First-principles data

According to N12, a neutral vacant Ga site (Va_Ga) (site 1 of 7) in Ga₇P₃AsSb₃ (Cm) (42-atom cell, μi = μi(pure element)) (remark: doubtful: it includes the strain energy of another functional's geometry) has a defect formation energy of 1.7 eV.

According to GGA-PBEsol, a neutral vacant F site (Va_F) in cesium nickel fluoride (CsNi₂F₆) (I4₁/amd) (36-atom cell, μi = μi(pure element)) has a defect formation energy of 3.0 eV.

According to HSE, a neutral O interstitial in MgY2Sn9 (P4/mmm) (24-atom cell, from the pure elements) (remark: doubtful: it includes the strain energy of another functional's geometry) has a defect formation energy of -2.2 eV.

At the rev-vdW-DF2 level, a neutral Ga vacancy (site 2 of 2) in MgRh4ZnGa2 (P4/mmm) (32-atom cell, from the pure elements) (remark: doubtful: it includes the strain energy of another functional's geometry) shows a defect formation energy of 4.0 eV.

According to r²SCAN+D3(BJ)+SOC, a neutral vacant Pd site (Va_Pd) in hafnium palladium hydride (Hf₂PdH₂) (I4/mmm) (25-atom cell, μi = μi(pure element)) (remark: doubtful: it includes the strain energy of another functional's geometry) has a defect formation energy of 2.7 eV.

At the r²SCAN+D3(BJ) level, a neutral Sn-on-Hf antisite (site 1 of 4) in Hf4SnSe9Te (Cm) (30-atom cell, from the pure elements) shows a defect formation energy of 3.7 eV.

According to PET-OMat-S (machine-learned potential), a neutral vacant O site (Va_O) in rocksalt zinc monoxide (32-atom cell, Zn-rich growth conditions) has a defect formation energy of 1.4 eV.

At the HSE level, a neutral vacant Al site (Va_Al) (site 1 of 3) in intermetallic Ba₂MgZn₃Al₄ (P4̄m2) (30-atom cell, μi = μi(pure element)) (remark: doubtful: it includes the strain energy of another functional's geometry) shows a defect formation energy of 1.2 eV.

According to r²SCAN+SOC, a neutral C interstitial (Cᵢ) in indium telluride (In₅Te₆) (C2/m) (33-atom cell, In-rich growth conditions) (remark: doubtful: it includes the strain energy of another functional's geometry) has a defect formation energy of 3.4 eV.

According to r²SCAN, neutral antisite Co on the Ti sublattice (Co_Ti) in intermetallic Ti₂RhCo₅ (I4/mmm) (32-atom cell, μi = μi(pure element)) (remark: doubtful: the cells may be in different spin or electronic states, so their differences needn't come from the stated change) has a defect formation energy of -2.1 eV.

At the PBEsol+D3(BJ) level, a neutral vacant Al site (Va_Al) (next to 4 Sb) in Al₅PSb₄ (I4̄) (40-atom cell, μi = μi(pure element)) (remark: doubtful: it includes the strain energy of another functional's geometry) shows a defect formation energy of 2.7 eV.

According to PET-OMat-S (machine-learned potential), neutral antisite Se on the S sublattice (Se_S) (site 2 of 2) in Pb₆S₃Se₂Te (P3̄m1) (36-atom cell, μi = μi(pure element)) has a defect formation energy of 0.0 eV.

At the PET-OMat-S (machine-learned potential) level, a neutral vacant Zn site (Va_Zn) (site 2 of 3) in intermetallic Au₄Zn₃In (P4/mmm) (32-atom cell, μi = μi(pure element)) shows a defect formation energy of 0.4 eV.

According to r²SCAN+rVV10, neutral antisite Ni on the Cu sublattice (Ni_Cu) in intermetallic ZrNi₄Cu (F4̄3m) (24-atom cell, μi = μi(pure element)) has a defect formation energy of 0.2 eV.

At the r²SCAN level, a neutral vacant Co site (Va_Co) (11-fold site) in hafnium cobalt silicide (Hf₂Co₁₂Si₇) (P6̄) (42-atom cell, μi = μi(pure element)) (remark: doubtful: the cells may be in different spin or electronic states, so their differences needn't come from the stated change) shows a defect formation energy of 0.8 eV.

At the LDA level, a neutral Ni vacancy (5-fold site) in Ca2Ni3CuGa4 (P-4m2) (30-atom cell, from the pure elements) (remark: doubtful: it includes the strain energy of another functional's geometry) shows a defect formation energy of 0.9 eV.

According to r²SCAN, neutral antisite Tl on the I sublattice (Tl_I) in a sheet of actinium thallium iodide (AcTlI) (24-atom cell, μi = μi(pure element)) has a defect formation energy of 4.1 eV.

At the GGA-PBEsol level, a neutral vacant K site (Va_K) in potassium ruthenium bromide (K₂RuBr₆) (C2/m) (36-atom cell, μi = μi(pure element)) shows a defect formation energy of 3.9 eV.

At the HSE level, a neutral vacant La site (Va_La) in intermetallic LaNb₂Al₄ (I4/mmm) (28-atom cell, μi = μi(pure element)) (remark: doubtful: it includes the strain energy of another functional's geometry) shows a defect formation energy of 3.2 eV.

At the r²SCAN level, a neutral vacant S site (Va_S) (site 5 of 5) in W₃MoS₅Te₃ (Pm) (24-atom cell, μi = μi(pure element)) (remark: doubtful: it includes the strain energy of another functional's geometry) shows a defect formation energy of 3.7 eV.

At the optPBE-vdW level, a neutral vacant Ca site (Va_Ca) in calcium lead telluride (CaPb₂Te₃) (P3̄m1) (24-atom cell, μi = μi(pure element)) shows a defect formation energy of 4.7 eV.

At the PET-MAD-S 1.6 (machine-learned potential) level, a neutral vacant In site (Va_In) in intermetallic MgSc₂In (Pmmm) (32-atom cell, μi = μi(pure element)) shows a defect formation energy of 2.4 eV.

At the GGA-PBEsol level, a neutral Ga vacancy (3-fold site) in SrGa6 (P4/mmm) (28-atom cell, Ga-rich) shows a defect formation energy of 1.1 eV.

At the HSE level, a neutral C interstitial (Cᵢ) in intermetallic TiNb₂WAl₁₂ (Cmm2) (48-atom cell, μi = μi(pure element)) (remark: doubtful: it includes the strain energy of another functional's geometry) shows a defect formation energy of 1.5 eV.

According to vdW-DF-cx, a neutral vacant Se site (Va_Se) (next to 3 Mo) in Mo₃ReS₄Se₄ (Pmm2) (24-atom cell, μi = μi(pure element)) (remark: doubtful: it includes the strain energy of another functional's geometry) has a defect formation energy of 3.1 eV.

According to PET-OMAD-S (machine-learned potential), neutral antisite Pd on the Sc sublattice (Pd_Sc) in intermetallic ScPd₄CuGa₂ (P4/mmm) (32-atom cell, μi = μi(pure element)) (remark: doubtful: it relaxed to a cell whose proportions differ from the given one's by over 8%) has a defect formation energy of 1.2 eV.

At the PET-OMat-S (machine-learned potential) level, a neutral Cu interstitial in Al7As5Sb2 (Cm) (28-atom cell, from the pure elements) shows a defect formation energy of 1.2 eV.

According to PET-OMat-S (machine-learned potential), a neutral vacant Na site (Va_Na) (site 2 of 2) in sodium indium chloride (Na₃InCl₆) (P3̄1c) (40-atom cell, μi = μi(pure element)) has a defect formation energy of 3.8 eV.

According to PET-MAD-S 1.6 (machine-learned potential), a neutral vacant Pd site (Va_Pd) in intermetallic Pd₆Ga₈Al (R3̄) (30-atom cell, μi = μi(pure element)) has a defect formation energy of 1.9 eV.

At the r²SCAN level, a neutral C interstitial (Cᵢ) in tungsten germanide (W₃Ge) (Pm3̄n) (32-atom cell, W-rich growth conditions) shows a defect formation energy of 3.8 eV.

At the BEEF-vdW level, a neutral vacant Fe site (Va_Fe) (next to 3 Fe, 8 Ni and 1 Si) in iron nickel silicide (Fe₅Ni₆Si) (C2/m) (24-atom cell, μi = μi(pure element)) (remark: doubtful: it includes the strain energy of another functional's geometry) shows a defect formation energy of 1.2 eV.

According to vdW-DF3-opt1, neutral antisite Mg on the Zn sublattice (Mg_Zn) (15-fold site) in intermetallic MgCu₆Zn₆ (P6/mmm) (39-atom cell, μi = μi(pure element)) (remark: doubtful: it includes the strain energy of another functional's geometry) has a defect formation energy of -0.3 eV.